bixbyite In2O3, Au at the In position, charge +1, spin 1/2, on the In site with 6 O at a mean 2.18 Å, about Ci symmetry, nucleus: In with 6 O at 2.13 to 2.23 Å, 3.87 Å from the atom with the most spin, mean of 2 alike | HSE06 (remark: this charge is never the stable one; rough, as it's sensitive to the k-mesh; the isotropic part lacks core polarization) | indium-115 isotropic HFC constant: -29.3 MHz | axial component of the ¹¹⁵In hyperfine tensor, (A∥ − a_iso)/2: 2.56 MHz